Calculated properties

Zn0.67Mg0.33O:S (wurtzite, 4.17% of anion sites substituted), zero stress, one Zn32Mg16O46S2 special quasirandom structure (SQS), single-domain; DFT (r2SCAN) (remark: not checked against measurements); stress-form piezoelectric constant (e33): 1.39 C/m2; stress-form piezoelectric constant (e31): -0.61 C/m2; stress-form piezoelectric constant (e15): -0.45 C/m2; e31,f: -1.34 C/m2